CaYRh2 (space group P4/mmm, No. 123) was studied in HSE06 (remark: doubtful), where its density of states within about 0.2 eV of the Fermi level equals 0.338 states/eV per atom and its mean Fermi velocity equals 6.686 10⁵ m/s.
Within HSE06, HfV2N (space group P4/nmm, No. 129) is found to have a density of states within about 0.2 eV of the Fermi level of 0.669 states/eV per atom.